Simulation summary

Calculations on MoOCl$_{4}$ on Si-terminated tetragonal MoSi$_{2}$(112) with 12.1 preadsorbed O atoms per nm² (1.24 nm² cell) with r²SCAN+rVV10//rev-vdW-DF2 (remark: the same calculation in rev-vdW-DF2 missed its lab check on clean surfaces; the surface itself rearranges; an adsorbed state may be short-lived; it may split as it lands; the layer has a lower arrangement that the search missed; may include a further rebuilding of the surface; it binds differently on the clean surface) yield a change in adsorption energy from the clean surface (positive if weaker) of 0.90 eV.

Calculations on HF on F-precovered Ir(211) (12.8 F/nm²) (1.09 nm² cell) with r²SCAN+rVV10//rev-vdW-DF2 (remark: the same calculation in rev-vdW-DF2 missed its lab check on clean surfaces; the layer rearranges into a higher form than its reference, and a lower one may exist; an adsorbed state may be short-lived; it binds differently on the clean surface) yield a change in adsorption energy from the clean surface (positive if weaker) of -0.24 eV.

Calculations on Cp adsorbed on Al/Ni-terminated NiAl(110) precovered with 3.7 I per nm² (1.64 nm² cell) with optB88-vdW//rev-vdW-DF2 (remark: the same calculation in rev-vdW-DF2 missed its lab check on clean surfaces; the clean surface's cell may differ in width) yield a change in adsorption energy from the clean surface (positive if weaker) of -0.17 eV.

Calculations on SiHCl$_{2}$ adsorbed on the Ni/Si-terminated (111) surface of NiSi at an acetylacetonate precoverage of 1.9 nm⁻² (1.54 nm² cell, acac: acetylacetonate) with optB88-vdW//rev-vdW-DF2 (remark: the same calculation in rev-vdW-DF2 missed its lab check on clean surfaces; the clean surface's cell may differ in width) yield a change in adsorption energy from the clean surface (positive if weaker) of 0.09 eV.

With rev-vdW-DF2, we obtain for atomic O on C$_{6}$H$_{6}$-precovered Mo(110) (1.1 C$_{6}$H$_{6}$/nm²) (1.75 nm² cell) (remark: this method missed its lab check on clean surfaces; the clean surface's cell may differ in width) a change in adsorption energy from the clean surface (positive if weaker) of -0.04 eV.

Calculations on Cp adsorbed on Si-terminated CoSi2(111) precovered with 2.0 Co(Cp) per nm² (1.49 nm² cell) with rev-vdW-DF2 (remark: this method missed its lab check on clean surfaces; the clean surface's cell may differ in width) yield a change in adsorption energy from the clean surface (positive if weaker) of 0.36 eV.

Calculations on RhCl(PF3)2 on Rh(111) with 5.7 preadsorbed NH per nm² (surface cell area 1.57 nm²) with r²SCAN+rVV10//rev-vdW-DF2 (remark: the same calculation in rev-vdW-DF2 missed its lab check on clean surfaces; it may split as it lands; the slab's lower magnetic state isn't used) yield a change in adsorption energy from the clean surface (positive if weaker) of 0.39 eV.

Calculations on Ru(dmpd)2 adsorbed on Ru(0001) precovered with 7.5 NH per nm² (1.59 nm² cell, dmpd: 2,4-dimethylpentadienyl) with RPBE//rev-vdW-DF2 (remark: the same calculation in rev-vdW-DF2 missed its lab check on clean surfaces; it binds differently on the clean surface) yield a change in adsorption energy from the clean surface (positive if weaker) of 0.47 eV.

Calculations on Ti(C$_{6}$H$_{6}$) adsorbed on the Si-terminated C54-TiSi$_{2}$(111) surface precovered with 17.6 Si atoms/nm² (1.82 nm² cell) with optB88-vdW//rev-vdW-DF2 (remark: the same calculation in rev-vdW-DF2 missed its lab check on clean surfaces; the surface itself rearranges; the layer rearranges into a lower form than its reference; an adsorbed state may be short-lived; the layer is metastable; the clean surface's cell may differ in width) yield a change in adsorption energy from the clean surface (positive if weaker) of -0.15 eV.

With RPBE//rev-vdW-DF2, we obtain for SiH3CH3 adsorbed on Si-terminated IrSi(011) (axes b < a < c) precovered with 3.2 (Cp) per nm² (1.57 nm² cell) (remark: the same calculation in rev-vdW-DF2 missed its lab check on clean surfaces; it may split as it lands; the clean surface's cell may differ in width) a change in adsorption energy from the clean surface (positive if weaker) of 0.04 eV.

With optB88-vdW//rev-vdW-DF2, we obtain for Al(CH3CH(CH2)CH3)3 adsorbed on Al-terminated θ-CuAl2(001) precovered with 2.7 CH3CH(CH2)CH3 per nm² (1.83 nm² cell) (remark: the same calculation in rev-vdW-DF2 missed its lab check on clean surfaces; the layer rearranges into a higher form than its reference, and a lower one may exist; it may split as it lands; an adsorbed state may be short-lived; the search may have missed a lower arrangement of the layer) a change in adsorption energy from the clean surface (positive if weaker) of -0.10 eV.

Calculations on Co(tmeda)Cl adsorbed on Co/Si-terminated CoSi(100) precovered with 16.6 Si per nm² (1.56 nm² cell, tmeda: tetramethylethylenediamine) with optB88-vdW//rev-vdW-DF2 (remark: the same calculation in rev-vdW-DF2 missed its lab check on clean surfaces; an adsorbed state may be short-lived; it binds differently on the clean surface) yield a change in adsorption energy from the clean surface (positive if weaker) of 0.00 eV.

With optB88-vdW//rev-vdW-DF2, we obtain for RuCp2 adsorbed on Al-terminated RuAl(100) precovered with 22.3 Ru per nm² (1.61 nm² cell) (remark: the same calculation in rev-vdW-DF2 missed its lab check on clean surfaces; it may split as it lands; the search may have missed a lower arrangement of the layer; it binds differently on the clean surface) a change in adsorption energy from the clean surface (positive if weaker) of -4.99 eV.

With RPBE//rev-vdW-DF2, we obtain for Ta((CH3)3CN)(N(CH3)2)3 adsorbed on Al-terminated Al3Ta(110) precovered with 15.1 H per nm² (1.86 nm² cell) (remark: the same calculation in rev-vdW-DF2 missed its lab check on clean surfaces; it binds differently on the clean surface) a change in adsorption energy from the clean surface (positive if weaker) of 0.72 eV.

Calculations on Si3H8 adsorbed on Ru/Si-terminated CsCl-type RuSi(110) precovered with 1.2 dmbd per nm² (1.7 nm² cell, dmbd: 2,3-dimethylbutadiene) with r²SCAN+rVV10//rev-vdW-DF2 (remark: the same calculation in rev-vdW-DF2 missed its lab check on clean surfaces; an adsorbate has partly split; it may split as it lands; the clean surface's cell may differ in width) yield a change in adsorption energy from the clean surface (positive if weaker) of 0.19 eV.

Calculations on C2 on Al/Sc-terminated Al$_{3}$Sc(111) at an initial Al adatom coverage of 13.8 × 10¹⁴ cm⁻² (1.16 nm² cell) with optB88-vdW//rev-vdW-DF2 (remark: the same calculation in rev-vdW-DF2 missed its lab check on clean surfaces; the surface itself rearranges) yield a change in adsorption energy from the clean surface (positive if weaker) of 0.42 eV.